We ran PBEsol0 on spinel Ni<sub>2</sub>GeO<sub>4</sub> (-2% equibiaxial strain in (001)) and found that its lowest optical phonon at the zone centre (negative if imaginary) is 170.6 cm⁻¹.

When CaMn2As2 (space group P-3m1) is calculated with DFT (r2SCAN) (remark: not the ground state), the volume is 22.5 Å³ per atom.

We ran hybrid DFT (HSE06) on CaYZn4 (space group Immm) and found that its calculated band gap is 0.00 eV.

When MgHg2Se3 (space group Cmc21) is calculated with DFT (LDA), the energy of formation is -0.50 eV per atom.